{"compound": "Nb4V2CN5", "space_group": "P3m1", "system": "arsenic substituting for nitrogen (site 4 of 5), site fraction 1/20", "method": "SG4", "DOS near EF (about ±0.4 eV) [states/eV per atom]": 0.401}
{"compound": "CsNaTe", "space_group": "P4/nmm", "system": "(100) surface plane, 10.5-Å-thick slab", "method": "MVS", "electron affinity χ [eV]": 0.89}
{"compound": "SnSi3C2Ge2", "space_group": "P3m1", "method": "mBEEF", "DOS near EF (about ±0.4 eV) [states/eV per atom]": 0.084}
{"compound": "La2Ir4ZnGe3", "space_group": "P-4m2", "system": "mercury substituting for zinc, site fraction 1/4", "method": "HSE06 hybrid DFT", "DOS near EF (about ±0.4 eV) [states/eV per atom]": 0.430}
{"compound": "Au4In3Sb", "space_group": "I4/mmm", "system": "neutral gold vacancy (next to 4 In and 2 Sb), 32-atom supercell", "method": "DFT (PBEsol)", "remark": "doubtful", "DOS near EF (about ±0.4 eV) [states/eV per atom]": 0.359}
{"compound": "Ir3Rh", "space_group": "C2/m", "system": "neutral iridium vacancy (site 2 of 3), in the iridium-rich limit, using a cell of 32 atoms", "method": "r²SCAN+SOC", "remark": "doubtful: it includes the strain energy of another functional's geometry", "E_f [eV]": 1.67}
{"compound": "Ir5Ge7", "space_group": "I4mm", "system": "neutral iridium on the germanium site (site 3 of 3), in the germanium-rich limit, using a cell of 36 atoms", "method": "DFT (PBEsol)", "E_f [eV]": 2.50}
{"compound": "In9Sn2Bi", "space_group": "P4/mmm", "method": "HSE06 hybrid DFT", "DOS near EF (about ±0.4 eV) [states/eV per atom]": 0.445}
{"compound": "CaZn2GaAl", "system": "(100)-oriented film, t_film ≈ 10 Å, surface ∥ parent {100}_tet, Cd replacing the outermost Al", "method": "HSE06 hybrid DFT", "electron work function [eV]": 3.87}
{"compound": "ZnGeO3", "space_group": "Pnma", "system": "molybdenum substituting for germanium, site fraction 1/8", "method": "DFT (PBEsol)", "computed HOMO-LUMO gap [eV]": 0.000}
{"compound": "gamma-H4NBr", "system": "2D sheet, 1 ML", "method": "HSE06+D3", "computed energy gap [eV]": 5.98}
{"compound": "HfSnSe2Te2", "space_group": "C2/m", "system": "(100) surface plane, 6.2-Å-thick slab", "method": "r2SCAN meta-GGA", "electron work function [eV]": 5.63}